Computed values

| Crystal | Symmetry | Method | Remark | Energy of mixing from Ba2ZrPbO6 and Ba2HfPbO6 in the P4/mmm structure [meV/atom] |
|---|---|---|---|---|
| Ba4HfZrPb2O12 | I4/mmm | SevenNet-l3i5 (machine-learned potential) | doubtful: the cell and its end members may not have kept one structure | -0.684 |